DFT results

Task: estimate the PBEsol result for a slab cut parallel to the (001) plane of MoRu$_{6}$ (around 12 Å thick, {210} surface in the parent cubic setting, substitutional Co on the outermost Ru sites).
Answer: magnetic moment 0.19 μB per atom

Q: What does HSE06+D3(BJ) give for Te substituting for Se (site 1 of 2) in Pd3Se4 [R-3m] (1 in 16)?
A: The substitution energy is -0.16 eV.

Q: What does r2SCAN give for the Sb$_{\mathrm{As}}$ defect in Sc$_{4}$GeAsTe$_{2}$ [P2/m, No. 10] (1 in every 4 substituted)?
A: The density of states within about 0.4 eV of the Fermi level is 0.344 states/eV per atom.

Task: estimate the SevenNet-0+D3(BJ) (machine-learned potential) result for monoclinic AlNbO$_{4}$.
Answer: formation energy -2.81 eV per atom

Task: estimate the PBEsol result for the S$_{\mathrm{N}}$ defect in Lu$_{2}$C$_{3}$N$_{6}$ [R32, No. 155] (1 in every 24 substituted).
Answer: net spin moment of the cell 1 μB and largest spin moment on one atom 0.142 μB

Task: estimate the r2SCAN result for a (010)-oriented surface of Mg$_{2}$ZnO$_{3}$ [Cmmm, No. 65] (19.1 Å slab).
Answer: calculated smallest direct gap 3.671 eV

Task: estimate the PBEsol result for a (010)-oriented surface of La$_{2}$NSeF [C2/m, No. 12] (8.1 Å slab).
Answer: electron affinity 2.10 eV

Task: estimate the PET-OMat-S (machine-learned potential) result for the V$_{\mathrm{Si}}^{0}$ defect in ZrPtSi [P6$_{3}$mc, No. 186] (36-atom cell, chemical potentials of the pure elements).
Answer: formation energy 2.60 eV

Q: What does HSE06 give for Hf2CoGe2 [P4/mbm] (remark: doubtful: it includes the strain energy of another functional's geometry)?
A: The formation energy is -0.50 eV per atom.

Task: estimate the r2SCAN result for the Fe$_{\mathrm{Ru}}$ defect in MnRu$_{2}$As [Fm$\bar{3}$m, No. 225] (1 in every 16 substituted).
Answer: density of states within about 0.4 eV of the Fermi level 0.514 states/eV per atom, spin polarisation near the Fermi level 84.73 %, net spin moment of the cell 32.1 μB and largest spin moment on one atom 3.586 μB

Q: What does r²SCAN+D3(BJ) give for a two-dimensional structure of W$_{2}$S$_{3}$Te [P2/m, No. 10] (2-layer-thick film)?
A: The electron affinity is 4.47 eV.

Task: estimate the PET-OMat-S (machine-learned potential) result for AgBS2 [P21].
Answer: bulk modulus 25 GPa

Task: estimate the r2SCAN result for the V$_{\mathrm{Ti}}^{0}$ defect (next to 2 Sn and 10 Ti) in Ti$_{8}$Sn [I4/mmm, No. 139] (cell size N$_{atoms}$ = 27).
Answer: density of states within about 0.4 eV of the Fermi level 1.170 states/eV per atom

Task: estimate the r2SCAN result for NaLiScSbS$_{4}$ [P2/m, No. 10].
Answer: elastic Debye temperature 388.8 K

Q: What does LDA give for a (010)-oriented surface of AgOF [C2/m, No. 12] (4.8 Å slab)?
A: The ionization energy is 6.04 eV.

Task: estimate the HSE06 result for In substituting for Cd (next to 3 S and 1 Se) in Cd6S4SeTe [R3] (1 in 12) (remark: doubtful).
Answer: net spin moment of the cell 0.500 μB and largest spin moment on one atom 0.165 μB

Task: estimate the PBEsol result for a (010)-oriented surface of NdO$_{2}$ [C2/m, No. 12] (4.0 Å slab).
Answer: surface energy 0.92 J/m²

Task: estimate the r2SCAN result for the V$_{\mathrm{Zn}}^{0}$ defect in Ta$_{4}$Ir$_{5}$Zn [P4/mmm, No. 123] (cell size N$_{atoms}$ = 40).
Answer: density of states within about 0.4 eV of the Fermi level 0.725 states/eV per atom

Q: What does BEEF-vdW give for the Pd$_{\mathrm{Zn}}^{0}$ defect in Pd$_{2}$AuZn [P4/mmm, No. 123] (cell size N$_{atoms}$ = 32)?
A: The density of states within about 0.4 eV of the Fermi level is 0.321 states/eV per atom.

Q: What does WC give for a neutral C vacancy in Nb2MoCN2 [P3m1] (24-atom cell)?
A: The density of states within about 0.4 eV of the Fermi level is 0.399 states/eV per atom.

Q: What does r2SCAN give for MgAu$_{5}$Bi [P4/mmm, No. 123]?
A: The lattice constant a is 4.059 Å and the lattice constant c is 8.622 Å.

Task: estimate the rev-vdW-DF2 result for AgHg$_{2}$InS$_{4}$ [I$\bar{4}$2m, No. 121].
Answer: calculated gap between filled and empty levels 0.101 eV

Q: What does r²SCAN+D3(BJ) give for Rh$_{5}$Cu$_{2}$ [Immm, No. 71]?
A: The formation energy is 0.06 eV per atom.

Task: estimate the r2SCAN result for a (001)-oriented surface of Ca$_{4}$IrZn [C2/c, No. 15] (8.2 Å slab).
Answer: work function 2.90 eV